DFT results

When Zn2MgTe3 (space group Cmc2_1) (temperature: 300) is calculated with Boltzmann equation in r2SCAN, the average lattice thermal conductivity at 300 K (r2SCAN) is 12.3 W/mK, the minimum over directions of the lattice thermal conductivity κ_l at 300 K from r2SCAN Boltzmann transport is 10.94 W/mK, the r2SCAN Boltzmann-transport lattice thermal conductivity anisotropy (highest/lowest direction) at 300 K is 1.26, the mean phonon Γ/ω (r2SCAN, 300 K) is 1.1 % and the fractional contribution of intermode tunnelling to κ_ph at T = 300 K from the phonon Boltzmann equation in r2SCAN is 1.00 %.

When Pt3Sr3Si (space group C2/m) is calculated with r2SCAN, the calculated band-gap energy is 0.00 eV.

We ran phonons at Γ and the response to a field (r2SCAN) on magnesium carbodiimide (space group R-3m) and found that its static dielectric constant used in AMSET is 8.1 and its effective energy of the polar optical phonons is 64 meV.

When NbTlO4 (space group P2/c) is calculated with HSE06, the HSE06 lattice thermal conductivity in the a direction at 300 K from the phonon BTE is 4.87 W/mK, the HSE06 phonon thermal conductivity in the b direction at 300 K from Boltzmann transport theory is 3.04 W/mK, the lattice thermal cond. κ_latt ∥ c (T = 300 K, HSE06, Boltzmann eq.) is 6.54 W/mK, the phonon mean free path at 50% cumulative lattice thermal conductivity at 300 K (BTE, HSE06) is 15.3 nm, the directionally averaged lattice thermal conductivity κ_L of the isotopically pure crystal at 300 K from the HSE06 phonon BTE is 4.83 W/mK and the four-phonon scattering fraction for heat-carrying phonons at 300 K (BTE, HSE06) is 6.2 %.

When Sc3GeN2 (space group P63/mmc) is calculated with r2SCAN, the phonon-limited resistivity along the most conductive direction at 300 K is 23.23 micro-ohm cm.

When Sb3Se4 (space group C2/m) is calculated with r2SCAN+rVV10, the volumetric mass density is 5.85 g/cm^3, the signed distance to the hull of all other phases (positive above) is 95 meV atom⁻¹, the cohesive energy (E_coh) is 2.92 eV/atom and the total DOS at the Fermi energy is 0.19 per eV per atom.

We ran r2SCAN on ZrCd (space group P4/nmm) and found that its rigidity modulus is 34 GPa and its tensile modulus is 91 GPa.

When Rh4MgY3 (space group R-3m) is calculated with phonons alone in r2SCAN, at 300 K, the electronic mean free path ℓ at T = 300 K from r²SCAN, with any spin–orbit coupling correction included is 28.1 nm and the phonon contribution to the electrical resistivity at 300 K is 5.82 micro-ohm cm.

We ran r2SCAN on Ir2CaO6 (space group P-31m) and found that its bulk modulus is 111 GPa.

We ran r2SCAN on HoCsO2 (space group P6_3/mmc) and found that its maximum directional lattice thermal conductivity at 300 K from the Boltzmann transport equation with r2SCAN is 8.91 W/mK.

We ran r2SCAN+rVV10 on BaCo2P2 (space group I4/mmm) and found that its ħω_p,a is 4.87 eV, its Drude plasma frequency for E ∥ b is 4.87 eV, its plasma frequency along the c axis is 2.63 eV and its largest plasma energy ħω_p along any direction is 4.87 eV.

We ran r2SCAN on Sc2MgS3 (space group I4/mmm) and found that its variation of reflectance R with polarisation at 555 nm is 5 points.

We ran r2SCAN+rVV10 on InCuSiSe4 (space group I-4) and found that its E_form is -0.53 eV/atom.

We ran Meep, on r2SCAN with the gap of HSE06 on SnCaI4 (space group C2/m) and found that its wire grid polarizer contrast ratio at 248 nm is 35.1 dB and its transmission of the wire grid at 248 nm is 44 %.

When GeSiO3 (space group R-3) is calculated with r2SCAN+rVV10, the maximum directional lattice thermal conductivity at 300 K from the Boltzmann transport equation with r2SCAN is 28.16 W/mK.

We ran HSE06 on BiIn2P (space group I-42d) and found that its cell volume per atom is 31.3 Å^3/atom.

We ran HSE06 with independent particles on Ti2PbO6 (space group P-31m) and found that its electronic contribution to the relative permittivity from HSE06 bands at the independent-particle level is 5.35 and its absorption coefficient α at λ = 193 nm from the HSE06 band structure is 97.39 per μm.

Experiment gives Cu2O (Pn-3m) a bulk modulus of 111.96 GPa (298 K, adiabatic). We ran r2SCAN+rVV10 on cuprite (dicopper oxide) and found that its bulk modulus is 132 GPa.

We ran r2SCAN on the (001) surface of NiHf2N2 (space group I4/mmm) (no spin) and found that its work function φ is 3.12 eV.

We ran r2SCAN, for the best-conducting or the mean polarisation on Ta2Hf (space group P6_3/mmc) (remark: above a zero of ε1 at 1.71 eV that is too damped to count) and found that its lowest plasmon energy (best-conducting or mean polarization) is 20.32 eV.

We ran derived from AMSET without the carriers' screening of phonons (r2SCAN's bands fitted to HSE06's, with spin-orbit coupling), and from the phonons' Boltzmann equation (r2SCAN+U) on calcium wolframate (space group I4_1/a) and found that its dimensionless figure of merit at 900 K, optimised over electron concentration, with the phonon thermal conductivity scaled from 300 K is 0.0973.

We ran PBE0 on PbBaLi2O4 (space group I-42m) and found that its magnetic moment per atom is 0.00 μ_B/atom.

We ran r2SCAN with the coupling to phonons on TiGeSi (space group Cmcm) and found that its r2SCAN electronic specific heat coefficient γ, including any spin-orbit correction is 1.96 mJ/(mol K²).

When CuZrGe (space group Pnma) is calculated with r2SCAN, the bulk modulus is 146 GPa.